First-principles data

Compound & Case & Method & Remark & Result \\
\hline
clean p(2×2)-reconstructed Si(100) surface with buckled dimers & etch step NF3(g) → F (on 1 Si) + NF2 (on 1 Si) (NF3 breaking its N-F bond), lateral cell area of 1.18 nm² & transition-state theory on RPBE//r2SCAN+rVV10 & not checked against measurements & log10 of the gas-surface reaction rate per open site in s⁻¹ at 1 Torr and 25 °C, gas phase as the initial state -5.4; log10 of the gas-surface reaction rate per open site in s⁻¹ at 1 Torr and 250 °C, gas phase as the initial state -2.3; log10 of the gas-surface reaction rate per open site in s⁻¹ at 1 Torr and 600 °C, gas phase as the initial state -0.4 \\
clean Si₀.₅Ge₀.₅(001)-(2×1), coherently strained to the Si lattice constant (−2.0%) & reaction SiH3CH3(g) → SiH2CH3* + H* (dissociative adsorption) at the two atoms of one dimer (bare Si and bare Si), 2.36 nm² slab cell & transition-state theory on rev-vdW-DF2//r2SCAN+rVV10 & r2SCAN+rVV10 missed its lab check on barriers; one random arrangement of the alloy & common logarithm of the barrier-crossing frequency per free site, in s⁻¹, from the gas at 1 Torr and 400 °C 1.6; common logarithm of the barrier-crossing frequency per free site, in s⁻¹, from the gas at 1 Torr and 600 °C 1.7; common logarithm of the barrier-crossing frequency per free site, in s⁻¹, from the gas at 1 Torr and 800 °C 1.7; common logarithm of the barrier-crossing frequency per free site, in s⁻¹, from the gas at 1 Torr and 1000 °C 1.8; log10 of the rate constant in s⁻¹ from the adsorbed state at 400 °C 9.2; log10 of the rate constant in s⁻¹ from the adsorbed state at 600 °C 9.9 \\